We ran ωB97M-V//r2SCAN+rVV10 on the reaction O-H* + Ru(chd)(CO)3 → O-Ru(CO)3(chd·H)* (Ru(chd)(CO)3 = tricarbonyl(1,3-cyclohexadiene)ruthenium) at a full inhibitor layer of acetic acid (bound by AcOH + OH* → C2H3O2* + H2O; 0.7 per nm²) on methylated amorphous SiO2 with 2.8 Si-CH3/nm² and 1.4 OH/nm² (model of SiOCH) (simulation cell cross-section 1.45 nm²) (remark: not checked against measurements; one patch of a glass that a learned potential made; the slab may have a lower form) and found that its ΔE_r for forming the adsorbed products from the non-interacting reactants is 1.79 eV.
When Ta on Ir's site next to a vacancy of Ir in fcc Ir (space group Fm-3m) (in the lowest form on its migration path) is calculated with DFT-PBEsol (remark: a rival form or path lies close; this method missed its lab check), the relaxation volume is -2.5 Å^3.